Computed values

r²SCAN on HSE06 geometries predicts that B on Si's site next to interstitial Cr in diamond cubic Si (space group Fd-3m) (charge 0, spin 5/2, about C3v symmetry, nucleus: Cr with 1 B at 2.25 Å and 9 Si at 2.47 to 2.79 Å, part of the defect and with the most spin) (remark: not checked against measurements) has a nuclear quadrupole coupling e²qQ/h of ⁵³Cr of 6.40 MHz.